First-principles data

According to r2SCAN+U+rVV10, BaTiF₆ in No. 166 has a closest approach in energy of the next band to the lowest conduction band in the vicinity of the CBM of 0.02 eV, a smallest principal value of the conduction-band effective mass tensor of 9.24 m_e, a largest principal value of the conduction-band effective mass tensor of 10.16 m_e, an abs(Ec↑ − Ec↓) of 0.00 eV, a splitting between the lowest and next conduction bands at the conduction band minimum of 0.14 eV and a smallest energy separation to the next band among states near the valence band maximum of 0.38 eV.
At the r2SCAN+U+rVV10 level, Ba₂TiOF₆ in No. 9 shows a closest approach in energy of the next band to the lowest conduction band in the vicinity of the CBM of 0.00 eV, a smallest principal value of the conduction-band effective mass tensor of 1.35 m_e, an abs(Ec↑ − Ec↓) of 0.00 eV, a splitting between the lowest and next conduction bands at the conduction band minimum of 0.03 eV, a smallest energy separation to the next band among states near the valence band maximum of 0.00 eV and a hole effective mass in the lightest direction of 0.97 m_e.
According to r2SCAN+U+rVV10, K₂TiHF₇ in No. 11 has a closest approach in energy of the next band to the lowest conduction band in the vicinity of the CBM of 0.00 eV, an abs(Ec↑ − Ec↓) of 0.00 eV, a splitting between the lowest and next conduction bands at the conduction band minimum of 0.04 eV, a smallest energy separation to the next band among states near the valence band maximum of 0.00 eV, a hole effective mass in the lightest direction of 7.13 m_e and a depth of the highest opposite-spin valence state below the valence band maximum of 0.00 eV.